| Compound | Symmetry | System | Theory | Remark | Cleavage energy [J/m2] |
|---|---|---|---|---|---|
| TiHfS6 | Pm, no. 6 | free-standing 2D crystal, 1L nanosheet | PBE+D3(BJ) | - | 0.43 |
| In4TeSe2S | Cm, no. 8 | free-standing 2D crystal, 1L nanosheet | PET-OMAD-S+D3(BJ) (machine-learned potential) | - | 0.48 |
| Sn2HfSe6 | C2/m, no. 12 | free-standing 2D crystal, 2-layer | MACE-MPA-0+D3(BJ) (machine-learned potential) | - | 0.38 |
| HfTe3 | P2_1/m, no. 11 | free-standing 2D crystal, 1L nanosheet | PBE+D3(BJ) | doubtful | 0.63 |
| Hg3AsSe3SI | P63mc | sheet, 3 layers | r2SCAN+D3(BJ) | - | 0.43 |
| SnSSe | P6_3mc, no. 186 | free-standing 2D crystal, 4-layer | PET-OMat-S+D3(BJ) (machine-learned potential) | - | 0.37 |
| MoWO6 | Pm, no. 6 | free-standing 2D crystal, 1L nanosheet | rVV10 | - | 0.45 |
| GaAlCl6 | C2, no. 5 | free-standing 2D crystal, 2-layer | PBE+D3(BJ) | - | 0.19 |
| SnPbO2 | P2_1/m, no. 11 | free-standing 2D crystal, 2-layer | rev-vdW-DF2 | - | 0.35 |
| 1T-GeI2 | - | free-standing 2D crystal, 4-layer | rev-vdW-DF2 | - | 0.22 |
| BiSbI6 | P312, no. 149 | free-standing 2D crystal, 3-layer | r2SCAN+D3(BJ) | - | 0.18 |
| TiMoTe4 | Pmn21 | sheet, 1 layer | r2SCAN+D3(BJ) | - | 0.57 |